Simulation summary

We ran LAK with a full core hole on r2SCAN geometries on an O atom (neighbours Ga at 1.93 Å (which has 4 O), Zn at 2.00 Å (4 O), Zn at 2.00 Å (4 O), In at 2.51 Å (5 O); 2.87 Å from the defect) at an O vacancy (charge +2; the missing O was bonded to 1 In and 2 Zn; nearest metals In at 2.3 Å, Zn at 2.6 Å, Zn at 2.9 Å, Zn at 2.9 Å and Zn at 3.1 Å) in amorphous In-Ga-Zn oxide (In:Ga:Zn = 1:3:6) (remark: such values missed their lab check; a learned potential made the glass) and found that its chemical shift of the O K absorption edge onset vs. the same atom with the defect absent is -0.64 eV and its O K-edge XAS centroid shift vs. the same atom in the defect-free structure is -0.14 eV.

We ran PBE0-D3(BJ)/SMD//B3LYP-D4 with 12 explicit outer waters on the substitution step from [GeF2(OH)3]⁻ to [GeF3(OH)2]⁻ in water (HF consumed, H2O released) (remark: not checked against measurements, and ωB97M-V/SMD's mean absolute error on binding constants is 1.8 log units) and found that its log K_eq at 25 °C is 2.5.